First-principles data

PBEsol gives Ba2 F6 Pb1(0 0 1) (#71) (12.8 Å film) a theoretical band-gap energy of 4.72 eV.
HSE06 gives Ba1 S3 Sn1(0 1 0) (#62) (7.9 Å film) a theoretical band-gap energy of 2.43 eV.